Task: estimate the r2SCAN+rVV10 result for hexagonal Gd2IMn2 (P6_3/mmc).
Answer: density 7.30 g/cm³, cohesive energy 3.86 eV/atom and states at Fermi level 0.35 per eV per atom

Task: estimate the DFT (r2SCAN) result for cubic AuCs2F6Fe (Fm-3m).
Answer: density 5.97 g/cm³, energy above competing phases 125 meV/atom and cohesive energy 3.86 eV/atom

Q: What does DFT (r2SCAN) give for tetragonal CsCuH4 (P4/mmm)?
A: The density is 2.94 g/cm³, the energy above competing phases is 160 meV/atom and the cohesive energy is 2.27 eV/atom.

Q: What does DFT (r2SCAN) give for Cs2Cu2ZrS4 (P42/mcm)?
A: The density is 4.33 g/cm³, the energy above competing phases is 47 meV/atom and the cohesive energy is 4.22 eV/atom.